Simulation summary

alpha-quartz GeO2 [P3121, no. 152], Ti_{Ge} defect, net magnetization 1 μB (q = +1), 0 μB (q = 0) by HISS (remark: the same atoms are lower as another defect; such values missed their lab check) → FWHM at 0 K of the luminescence from electron capture by a centre of charge +1 0.65 eV
Si, nearest-neighbor B_{Si}–Pt_{Si} pair, net magnetization 1 μB (q = 0), 0 μB (q = -1) by HSE06 (remark: such values missed their lab check) → FWHM at 0 K of the luminescence from electron capture by a centre of charge 0 0.11 eV, emission linewidth at 0 K for hole capture by the -1 charge state 0.11 eV
ordered Hf0.5Zr0.5O2 [Pc, no. 7], Ti_{Hf} defect, net magnetization 1 μB (q = -1), 2 μB (q = -2) by DD-r2SCAN (remark: the host also self-traps holes; such values missed their lab check) → emission linewidth at 0 K for hole capture by the -2 charge state 0.58 eV
monoclinic HfO2, nearest-neighbor Mg_{Hf}–Ti_{Hf} pair, spin magnetic moments of 0 and 1 μB in charge states 0 and -1, respectively, metastable in charge state -1 by HSE06 (remark: one charge is never the lowest (negative U); such values missed their lab check) → FWHM at 0 K of the luminescence from electron capture by a centre of charge 0 0.60 eV
AlN, nearest-neighbor Ga_{Al}–V_{Al} pair, net magnetization 2 μB (q = -1), 1 μB (q = -2) by r2SCAN (remark: such values missed their lab check) → FWHM at 0 K of the luminescence from electron capture by a centre of charge -1 0.43 eV, emission linewidth at 0 K for hole capture by the -2 charge state 0.41 eV
C [Fd-3m, no. 227], B_{i} defect, spin magnetic moments of 0 and 1 μB in charge states -1 and -2, respectively, metastable in charge state -1 by HSE06 (remark: the same atoms are lower as another defect; such values missed their lab check) → emission linewidth at 0 K for hole capture by the -2 charge state 0.29 eV
4H-SiC, nearest-neighbor Ti_{Si}–V_{Si} pair, one Si(h) and one Si(k) site, total magnetic moment 2 μB in charge state 0 and 3 μB in charge state -1, metastable configuration for charge 0 by HSE06 (remark: the same atoms are lower as another defect; may be a broken-symmetry spin state; the spin is unsure; the pair isn't bound at some charges; such values missed their lab check) → FWHM at 0 K of the luminescence from electron capture by a centre of charge 0 0.33 eV, emission linewidth at 0 K for hole capture by the -1 charge state 0.33 eV
m-ZrO2, As_{O} defect, at the O site with 3 Zr neighbors (average distance 2.09 Å), spin moment 1 μB in the 0 charge state and 0 μB in the -1 charge state by HSE06 (remark: it has rearranged away from the named sites; one charge is never the lowest (negative U); the host also self-traps holes; such values missed their lab check) → emission linewidth at 0 K for hole capture by the -1 charge state 0.49 eV